Simulation summary

Compound & Case & Theory & Remark & Result \\
\hline
3C-SiC & carbon-site hafnium & DFT (r2SCAN) & - & shortest Hf–C bond length, q = +1 2.27 Å; off-center displacement of Hf (charge state +1) 1.15 Å; shortest Hf–Si bond length, q = 0 2.32 Å; off-center displacement of Hf (charge state 0) 1.03 Å \\
atomic H adsorbed on Si0.5Ge0.5(100)-(2×1), with one H on each dimer atom & coverage 0.82 per nm² & RPBE-D3//r²SCAN+rVV10 & not checked against measurements; one random arrangement of the alloy; a bond of the surface opens & adsorption energy E$_{ads}$ (negative = exothermic) -1.52 eV; adsorption energy relative to ½ H$_2$ 0.77 eV \\
oxidation of the Si–H bond in the SiGe cluster model Si(GeH$_3$)(SiH$_3$)$_2$–H by HO$_2$⁻ in water & 1 M etchant, +3 explicit H2O, multi-step oxidation & LC-ωPBE-D3(BJ)/SMD//B3LYP-D4 & this method missed its lab check; the change with temperature is unreliable & log₁₀(k$_{TST}$/s⁻¹) per bond (80 °C, [etchant] = 1 M) -6.4 \\
GaAs & arsenic-site tellurium & DFT (r2SCAN) & - & QTAIM charge of the Te atom with the defect in the +1 charge state -0.55 e \\